PW91 gives Hf1 Mo1 N2 in P3̄m1, no. 164 (biaxially strained by +2% in the (0001) plane) a density of states within about 0.2 eV of the Fermi level of 0.317 states/eV per atom and a mean Fermi velocity of 3.767 10⁵ m/s.